[r2SCAN ΔSCF on r2SCAN+rVV10 geometries] hydroxylated alpha-phase Al2O3 (0001) with 15.3 × 10¹⁴ bridging OH groups per cm², Hf atom (in Cl2HHfO; bonded to O and 2 Cl, and to 3 O of the surface) of the adsorbed product of the step O-HfCl3* + H2O → O-HfCl2(OH)* + HCl (earlier: HfCl4 binds at O-H and loses Cl as HCl), surface coverage 0.73 nm⁻² (remark: not checked against measurements; the product may have lower forms; less sure for a transition metal in a compound): Hf 4f7/2 core-level shift with respect to Hf bound to 4 Cl atoms in gaseous HfCl4 = -3.36 eV, initial-state contribution to the Hf 4f7/2 core-level shift relative to Hf bonded to 4 Cl in gas-phase HfCl4 = -2.63 eV, screening contribution to the Hf 4f7/2 binding energy shift with respect to Hf bound to 4 Cl atoms in gaseous HfCl4 = -0.73 eV
[HSE06-D3(BJ)//r2SCAN+rVV10 with a CCSD(T) cluster correction] Si(111), with one H on each top Si atom, etch step H(g) → H (on the site's own Si), with the surface's Si-Si (the named bond) parted, which frees SiH2(OH)2 (the first reaction of H• near the Si-Si back bond of (*Si)SiH(OH)2), 1.15 nm² cell (remark: not checked against measurements; its electronic state is in doubt): energy change from the separated reactants to the product = -1.26 eV
[DD-PBE0 on HSE06 geometries] zinc blende Si0.5Ge0.5, pair made of P incorporated on the Si sublattice and H at an interstitial site (P_Si–H_i), an ordered alloy, charge +1, spin 1/2, about C3v symmetry, nucleus: P with 1 H at 1.50 Å and 3 Ge at 2.37 to 2.38 Å, part of the defect, 3.35 Å from the atom with the most spin (remark: this charge is never the stable one; the isotropic part lacks core polarization): ³¹P Fermi contact hyperfine constant = 373 MHz, axial hyperfine parameter b of phosphorus-31 (with A∥ = a + 2b) = 73.1 MHz
[PBE0-D3(BJ)/SMD//B3LYP-D4] aqueous cleavage of the Si-N bond of Si(OSi(OH)3)(OH)2-NHSiH3 (a cluster model of nitride with silica on it) by HF, microsolvated by 3 extra waters, 1 mol/L etchant, associative route (remark: this method missed its lab check): reactant-complex free energy at 25 °C, referenced to the free reactants = 13.9 kJ mol⁻¹, free energy of the Si–F bond-forming transition state TS1 relative to the isolated reactants at 25 °C = 38.2 kJ mol⁻¹, ΔGIM relative to the sum of the isolated reactants (adduct intermediate, T = 25 °C) = -12.5 kJ mol⁻¹, ΔG(isolated reactants → transition state 2) for cleavage of the Si–N bond at 25 °C = -1.2 kJ mol⁻¹, G(product complex) − G(separated reactants) at 25 °C = -41.0 kJ mol⁻¹
[r2SCAN+rVV10] clean amorphous InGaZnO4 surface, Al atom (bonded to 2 C and Cl, and to O of the surface) of intact adsorbed AlMe2Cl, surface coverage 0.86 nm⁻² (remark: one small patch, and a learned potential made the glass; at best metastable, as a reacted form is lower): distance from Al to its nearest bonded C neighbour = 1.94 Å, longest Al–C bond length = 1.95 Å, Al-Cl bond distance = 2.39 Å, distance from adsorbate Al to the bonded surface O atom = 1.82 Å, vertical offset Δz from the highest non-H atom of the pre-adsorption surface = 1.2 Å
[r2SCAN] N-doped Σ7 (321)[-111] symmetric tilt grain boundary in fcc Ir, 0.83 nm² per solute atom (remark: not checked against measurements): free-surface segregation energy, ΔE_seg^FS, relative to interstitial solute in bulk Ir, for the lowest-energy site on either fracture surface (negative = segregation favored) = -3.23 eV
[B2GP-PLYP-D3(BJ)//ωB97X-D3(BJ)] the gas-phase dissociation BH2(vinyl) → BH(vinyl) + H (remark: not checked against measurements): bond cleavage energy at 0 K = 4.37 eV
[binary-encounter-Bethe (BEB) theory on Hartree-Fock orbitals with an ωB97M-V threshold] gaseous BH2, name: boron dihydride (remark: not checked against measurements): maximum total electron-impact ionization cross section = 3.08 Å², energy of the electron-impact ionisation cross-section maximum = 62 eV
[r2SCAN] polar orthorhombic (Pca21) Hf0.5Zr0.5O2 with Mg on 3.12% of the cation sites, compensating vacancies on 1.56% of the O sites and uncompensated vacancies on 3.12% of the O sites, stress-free, one quasi-random Zr16Hf15MgO61 cell, single domain, axis 1 the long one and 3 along the polarization as counted from fluorite (remark: not checked against measurements): piezoelectric coefficient d33 = -2.0 pm/V, piezoelectric coefficient d31 = -1.9 pm/V, piezoelectric coefficient d32 = -1.9 pm/V, piezoelectric coefficient d15 = -0.5 pm/V, piezoelectric coefficient d24 = 12.1 pm/V, d33,f with in-plane substrate clamping, along c = -3.07 pm/V
[rev-vdW-DF2 + harmonic transition-state theory] N out-diffusion at the Cu(100) surface, 1.7 N atoms/nm², from the lowest-energy site at a depth of 2.15–4.3 Å to the lowest-energy site within 2.15 Å below the surface: decimal logarithm of the rate constant k in reciprocal seconds at 200 °C = 3.5, decimal logarithm of the rate constant k in reciprocal seconds at 300 °C = 5.1, decimal logarithm of the rate constant k in reciprocal seconds at 400 °C = 6.3
[PBE0-D3(BJ)//ωB97X-D3(BJ)] gaseous CrI3, name: chromium triiodide (remark: not checked against measurements; probably a little low, as the bonds to iodine come out too short): vertical electron affinity = 3.44 eV, vertical detachment energy (VDE) of the anion = 4.10 eV
[r2SCAN-D4//ωB97X-D3(BJ)] gas-phase dissociation AlMe(O2CH) → Al(O2CH) + CH3 (remark: not checked against measurements): bond cleavage energy at 0 K = 2.01 eV
[rev-vdW-DF2//r2SCAN+rVV10] pristine Mo(110), reaction [C4H9S]* + HfCl4 → Cl* + [C4H9S]HfCl3* at a full inhibitor layer of butanethiol (bound by BuSH → C4H9S* + ½ H2; 5.9 per nm²), less one molecule per cell,, 1.54 nm² periodic slab model (remark: not checked against measurements): ΔE_rxn (separated reactants → adsorbed products) = -0.94 eV
[HSE06 ΔSCF on r2SCAN+rVV10 geometries] amorphous HfO2 with 6.7 OH groups/nm², C atom (bonded to H, 2 C and Hf; one of 5 alike) of intact adsorbed HfCp(NMe2)3, surface coverage 0.84 nm⁻² (remark: not checked against measurements; one small patch, and a learned potential made the glass; at best metastable, as a reacted form is lower; a bond of the surface opens): shift in carbon 1s binding energy from that of carbon bonded to H, 2 C and Hf in gaseous cyclopentadienyltris(dimethylamido)hafnium = -0.66 eV
[optB88-vdW//r2SCAN+rVV10] amorphous SiO2 with 4.1 OH/nm², reaction O-[C5H13O2Si]* + HfCp(NMe2)3 → O-Hf(C5H5)(NMe2)2* + [C5H13O2Si]NMe2 (HfCp(NMe2)3 = (cyclopentadienyl)tris(dimethylamido)hafnium) at a full inhibitor layer of trimethoxy(propyl)silane (bound by Si(nPr)(OMe)3 + H* → SiC5H13O2* + CH4O; 2.8 per nm²), less one molecule per cell,, 1.45 nm² periodic slab model (remark: not checked against measurements; one patch of a glass that a learned potential made; the slab has a lower form): ΔE_rxn (separated reactants → adsorbed products) = 0.55 eV
[LDA] polar orthorhombic (Pca21) Hf0.5Zr0.5O2 with Sc on 6.25% of the cation sites and F on 3.12% of the anion sites, stress-free, one quasi-random Hf15Zr15Sc2O62F2 cell, uniform polarization reversal through the tetragonal structure (remark: the same calculation in r2SCAN+rVV10 missed its lab check; real films switch at far lower fields): intrinsic coercive field for forward switching, from the steepest slope of the energy path = 14.8 MV/cm, backward intrinsic coercive field (maximum-slope estimate from the switching path) = 13.6 MV/cm